[r2SCAN] ordered Hf0.25Ti0.75N (space group No. 166), neutral Hf vacancy (V_Hf), 32-atom cell (remark: doubtful: the average over energy may be far from the value at the Fermi level itself, and can even change the other way): N(E) within ~0.4 eV of EF = 0.354 states/eV per atom
[PBEsol] Li2IrGa (space group No. 216), Zn at the Ga position (Zn_Ga), 1 in 8: N(E) within ~0.4 eV of EF = 0.281 states/eV per atom
[optB88-vdW] MgAl (space group No. 166), Ge at the Al position (Ge_Al), 1 in 16: N(E) within ~0.4 eV of EF = 0.426 states/eV per atom
[rev-vdW-DF2] Sn2SiGe3 (space group No. 156), Al at the Sn position (Al_Sn) (next to 3 Ge and 1 Si), 1 in 8: N(E) within ~0.4 eV of EF = 0.154 states/eV per atom
[LAK] LaYAl4 (space group No. 119): N(E) within ~0.4 eV of EF = 0.481 states/eV per atom
[PBEsol] L12 Pd3Fe: N(E) within ~0.4 eV of EF = 0.985 states/eV per atom, spin polarization near the Fermi level = -43.43 %, maximum site-projected spin moment = 3.315 Bohr magnetons; vs observed: ordered moment = 2.73 μB (AuCu3 type, for Fe, literature value, atomic order possibly incomplete)
[rev-vdW-DF2] TaW2MoSe8 (space group Pmm2), neutral W-on-Se antisite (site 1 of 4), 24-atom cell: N(E) within ~0.4 eV of EF = 0.104 states/eV per atom
[r2SCAN] CsCl-type AlCo (remark: doubtful): N(E) within ~0.4 eV of EF = 0.361 states/eV per atom
[r2SCAN] NbSiC2 (space group No. 156): N(E) within ~0.4 eV of EF = 0.329 states/eV per atom
[MS2] PbSiGe2 (space group No. 160), neutral Pb vacancy (V_Pb), 28-atom cell: N(E) within ~0.4 eV of EF = 0.252 states/eV per atom
[WC] Co2C (space group Pnnm), P substituting for C, 25% P: N(E) within ~0.4 eV of EF = 0.896 states/eV per atom
[r2SCAN+SOC] NbWGeSi3 (space group No. 6), neutral Nb vacancy (V_Nb) (next to 2 Ge and 8 Si), 24-atom cell: N(E) within ~0.4 eV of EF = 0.311 states/eV per atom
[PBEsol] WReO6 (space group P4/mmm): N(E) within ~0.4 eV of EF = 0.164 states/eV per atom
[PBE] ordered K0.75Na0.25CuMoN2 (space group No. 119): N(E) within ~0.4 eV of EF = 0.565 states/eV per atom
[GFN1-xTB (tight binding)] LiTi3S6 (space group No. 164), neutral antisite Ti on the Li sublattice (Ti_Li), 40-atom cell (remark: doubtful: it relaxed to a cell whose proportions differ from the given one's by over 8%): N(E) within ~0.4 eV of EF = 1.070 states/eV per atom
[revTPSS] NbSnS2 (space group No. 194), Ga at the Sn position (Ga_Sn), 1 in 8: N(E) within ~0.4 eV of EF = 0.349 states/eV per atom
[PBEsol] Hf2Ta2VC5 (space group No. 160), N at the C position (N_C) (site 4 of 5), 20% N: N(E) within ~0.4 eV of EF = 0.304 states/eV per atom
[LDA] CuC2N2S2 (space group No. 2): N(E) within ~0.4 eV of EF = 0.324 states/eV per atom
[r2SCAN] ordered Zr0.5Ti0.5Si (space group No. 11): N(E) within ~0.4 eV of EF = 0.333 states/eV per atom
[revTPSS] ordered Ta0.6Nb0.4C (space group No. 12), neutral C vacancy (V_C) (site 2 of 3), 30-atom cell: N(E) within ~0.4 eV of EF = 0.345 states/eV per atom
[PBEsol+D3(BJ)-ATM] rock-salt zirconium nitride (space group No. 225): N(E) within ~0.4 eV of EF = 0.306 states/eV per atom
[PBEsol] GaAlBi2 (space group P3m1): N(E) within ~0.4 eV of EF = 0.085 states/eV per atom
[PW91] Ni4MnCu3 (space group I4/mmm) (remark: doubtful): N(E) within ~0.4 eV of EF = 0.901 states/eV per atom, spin polarization near the Fermi level = -15.31 %
[PBE] Mg5Au (space group R32) (remark: doubtful): N(E) within ~0.4 eV of EF = 0.333 states/eV per atom
[r2SCAN] PdCu7 (space group No. 47): N(E) within ~0.4 eV of EF = 0.283 states/eV per atom
[PBE] vanadium(III) oxybromide (VOBr), Cl at the O position (Cl_O) in a sheet, 12.5% Cl: N(E) within ~0.4 eV of EF = 0.715 states/eV per atom, spin polarization near the Fermi level = 99.99 %, net magnetic moment of the simulation cell (spin only) = 17 Bohr magnetons, maximum site-projected spin moment = 2.187 Bohr magnetons
[GFN1-xTB (tight binding)] TaW2ZrSe8 (space group No. 25): N(E) within ~0.4 eV of EF = 0.517 states/eV per atom
[r2SCAN+rVV10] HfTiSi4 (space group Pm): N(E) within ~0.4 eV of EF = 0.241 states/eV per atom
[optB86b-vdW] WNbS2Se2 (space group P3m1): N(E) within ~0.4 eV of EF = 0.386 states/eV per atom
[LAK] ZrNb3C4 (space group No. 166): N(E) within ~0.4 eV of EF = 0.312 states/eV per atom
[PBEsol] Ag12Sn3Sb (space group No. 25), Mg at the Ag position (Mg_Ag) (site 3 of 8), 8.33% Mg: N(E) within ~0.4 eV of EF = 0.256 states/eV per atom
[PBEsol] Ga2B2N2SbAs (space group No. 6): N(E) within ~0.4 eV of EF = 0.074 states/eV per atom, enthalpy of mixing ΔH_mix from the Pmn21 end members GaBNAs and GaBNSb = 27.66 meV/atom